First-principles data

## MgAgAs-type TiPtGe
DFT (r2SCAN) results
piezoelectric stress coefficient e_33 maximized over crystal orientation: 0.00 C m⁻²
highest longitudinal piezoelectric charge constant d: 0.0 pC/N
maximum shear piezoelectric coefficient d: 0.0 pC/N
unsigned hydrostatic piezo coefficient d_h: 0.0 pC/N
maximum longitudinal piezoelectric voltage coefficient: 0.0 mV m/N
highest thickness coupling coefficient k_t²: 0.0 %

## Li2PdF6 [P4_2/mnm]
DFT (r2SCAN) results
F_vib(50 K): 60 meV/atom
F_vib(100 K): 58 meV/atom
F_vib(200 K): 49 meV/atom
F_vib(298 K): 31 meV/atom
F_vib(600 K): -60 meV/atom
F_vib(1000 K): -236 meV/atom